Q: What does r²SCAN give for an O atom (bonded to 2 Ga and 1 Zn; 3.68 Å from the defect) at an O vacancy holding two H (charge +2; as one H on metal and a hydroxyl; the missing O was bonded to 2 In and 1 Zn; nearest metals In at 2.1 Å, In at 2.1 Å, Zn at 2.6 Å, Zn at 3.6 Å and Zn at 3.6 Å) in a-InGaZnO4 at a low density of 5.53 g/cm³ (remark: not checked against measurements; a learned potential made the glass; without the cell's charged background, about 0.2 eV higher per unit of positive charge; with the core hole its sign may differ)?
A: The initial-state O 1s binding-energy shift (relative to its element's mean in the defect-free film) is 0.44 eV and the initial-state O 1s binding-energy shift (relative to the same atom without the defect) is 0.21 eV.